Compound  Space group  Functional  Result  experimental value
CaFe2B2  I4/mmm  r²SCAN  largest atomic magnetic moment 1.13 μB; net magnetization 0.38 T; magnitude of the spin polarization at the Fermi level 57 %; ferromagnetic stabilization energy relative to the lowest competing magnetic order 7.5 meV per magnetic atom  -
RbAlSe2  I-4m2  r2SCAN+rVV10  theoretical density 4.16 g/cm³; energy above the convex hull of competing phases 78 meV/atom; atomisation energy per atom 3.77 eV/atom  -
NiMn2Cl6  C2/m  r2SCAN+U  largest atomic magnetic moment 4.48 μB; net magnetization 0.48 T; ferromagnetic stabilization energy relative to the lowest competing magnetic order -30 meV per magnetic atom  -
MnPtAs  P4/nmm  PBE  theoretical density 10.89 g/cm³; energy above the convex hull of competing phases 324 meV/atom; atomisation energy per atom 4.25 eV/atom; D(E_F) 0.40 per eV per atom  -
LiHf2N2Cl2  R-3m  r²SCAN  total magnetic moment per atom 0.00 Bohr magnetons per atom  -
Cr2ClF5  I41md  a study of an altermagnet's splitting in HSE06 (with r2SCAN+U's k-mesh correction)  average altermagnetic spin splitting (HSE06) 0.044 eV  -
ZrCo2Ge2  I4/mmm  PBE  theoretical density 8.00 g/cm³; energy above the convex hull of competing phases 56 meV/atom; atomisation energy per atom 5.22 eV/atom; D(E_F) 0.59 per eV per atom  -
Cs2AuBr  R-3m  r2SCAN+rVV10  formation energy -1.11 eV/atom  -
BaIn2P2  P63/mmc  HSE06  calculated energy band gap 0.71 eV  -
ZnIn2At4  P21  r2SCAN+rVV10  formation energy -0.40 eV/atom  -
Be3Ti5Ta2N9  R3m  PBE  volume 9.2 Å^3/atom  -
Mg2MnTiO6  R3  PBE  theoretical density 4.03 g/cm³; energy above the convex hull of competing phases 16 meV/atom; atomisation energy per atom 5.62 eV/atom  -
Cu2GeBr4  Cmmm  r2SCAN+rVV10  volume 25.3 Å^3/atom  -
PtO2  Pbcn  r2SCAN+rVV10  formation energy -0.64 eV/atom  PtO2 (phase not stated): formation enthalpy = -133.98 kJ/mol (298 K)
BaZnSiO4  P63  PBE  formation energy -2.53 eV/atom  -
WBe6Al2C6  R-3  r²SCAN  theoretical density 5.07 g/cm³; energy above the convex hull of competing phases 164 meV/atom; atomisation energy per atom 5.66 eV/atom; D(E_F) 0.08 per eV per atom  -